First-principles data

Q: What does MACE-MPA-0 (machine-learned potential) give for a neutral H interstitial (H_i) in β-Li3N (supercell of 24 atoms, under lithium-rich conditions)?
A: The defect formation enthalpy ΔHf is 0.26 eV.

Q: What does PBEsol give for neutral antisite Ge on the Si sublattice (Ge_Si) (next to 1 Mo, 5 Si and 4 W) in MoW2GeSi5 (#8) (pure-element reservoirs, 27-atom supercell)?
A: The defect formation enthalpy ΔHf is 0.69 eV.

Task: estimate the r2SCAN+D3(BJ)-ATM result for a neutral native Ge interstitial (Ge_i) in Al2Ga2GeO8 (#12) (pure-element reservoirs, 26-atom supercell) (remark: doubtful: it includes the strain energy of another functional's geometry).
Answer: defect formation enthalpy ΔHf 5.10 eV

Q: What does PBE give for a neutral Si vacancy (V_Si) (next to 3 C) in Si2CGe (#156) (pure-element reservoirs, 32-atom supercell) (remark: doubtful)?
A: The defect formation enthalpy ΔHf is -0.95 eV.

Q: What does MACE-MPA-0 (machine-learned potential) give for a neutral Al interstitial in LiAlO2 (P41212) (32-atom cell, from the pure elements)?
A: The defect formation enthalpy ΔHf is 4.93 eV.

Q: What does PBEsol give for a neutral Te-on-Ga antisite in rock-salt GaTe (Fm-3m) (32-atom cell, Ga-rich) (remark: doubtful)?
A: The defect formation enthalpy ΔHf is 1.22 eV.

Task: estimate the PBE result for a neutral native Si interstitial (Si_i) in diamond cubic Si (#227) (pure-element reservoirs, 54-atom supercell).
Answer: defect formation enthalpy ΔHf 3.67 eV

Q: What does LDA give for neutral antisite Pt on the Ge sublattice (Pt_Ge) in ordered TiPtSi0.5Ge0.5 (#115) (pure-element reservoirs, 24-atom supercell)?
A: The defect formation enthalpy ΔHf is 2.49 eV.